DFT results

Task: estimate the DFT (LDA) result for CrFeP2 (space group P-3m1).
Answer: density of states within about 0.2 eV of the Fermi level 0.712 states/eV per atom and mean Fermi velocity 2.224 10⁵ m/s

Q: What does PBE+SOC give for ordered Sn0.1Ge0.9 (space group Imm2) (+1.6% uniaxial deformation along [001])?
A: The density of states within about 0.2 eV of the Fermi level is 0.032 states/eV per atom.

Task: estimate the MS2 result for SrCu4As2 (space group R-3m) (-2% equibiaxial strain in (0001)).
Answer: density of states within about 0.2 eV of the Fermi level 0.272 states/eV per atom

Task: estimate the DFT-PBEsol result for Hf2TiC2O (space group I4/mmm) (on the lattice of Hf2TiN2O).
Answer: density of states within about 0.2 eV of the Fermi level 0.305 states/eV per atom

Task: estimate the r2SCAN+D3(BJ) result for GaBSb2 (space group R3m).
Answer: density of states within about 0.2 eV of the Fermi level 0.036 states/eV per atom

Q: What does DFT-PBE give for orthorhombic cobalt monophosphide?
A: The density of states within about 0.2 eV of the Fermi level is 0.518 states/eV per atom.

Q: What does DFT-PBEsol give for ScVH2 (space group Pmmm) (using the ScNbH2 cell parameters)?
A: The density of states within about 0.2 eV of the Fermi level is 0.599 states/eV per atom.

Task: estimate the revPBE result for L12 Pd3Fe (space group Pm-3m) (remark: doubtful).
Answer: density of states within about 0.2 eV of the Fermi level 0.815 states/eV per atom

Task: estimate the DFT-PBE result for CsCl-type TiRu.
Answer: density of states within about 0.2 eV of the Fermi level 0.272 states/eV per atom

Task: estimate the DFT-PBEsol result for RbMoRuAs2 (space group I-4m2) (+2.4% uniaxial deformation along [110]).
Answer: density of states within about 0.2 eV of the Fermi level 0.632 states/eV per atom

Q: What does DFT-PBEsol give for NaPt3B (space group P6/mmm)?
A: The density of states within about 0.2 eV of the Fermi level is 0.299 states/eV per atom.

Q: What does DFT-PBE give for Co2NiPt3 (space group P-3m1)?
A: The density of states within about 0.2 eV of the Fermi level is 1.529 states/eV per atom, the spin polarisation near the Fermi level is -73.84 % and the largest spin moment on one atom is 1.988 μB.

Q: What does rSCAN give for hafnium diboride (space group P6/mmm) (using the AlB2 cell parameters)?
A: The density of states within about 0.2 eV of the Fermi level is 0.080 states/eV per atom.

Task: estimate the DFT-PBE result for L10 VIr (-0.75% equibiaxial strain in (001)).
Answer: density of states within about 0.2 eV of the Fermi level 1.100 states/eV per atom, mean Fermi velocity 4.400 10⁵ m/s, energy relative to the unstrained cell 2.039 meV/atom and mean in-plane stress, positive in tension -3.258 GPa

Q: What does SCAN give for GeSi4C4Sn (space group P3m1)?
A: The density of states within about 0.2 eV of the Fermi level is 0.089 states/eV per atom.

Q: What does PBE+D3(BJ) give for MgSiPAs (space group R3m)?
A: The density of states within about 0.2 eV of the Fermi level is 0.387 states/eV per atom and the mean Fermi velocity is 3.396 10⁵ m/s.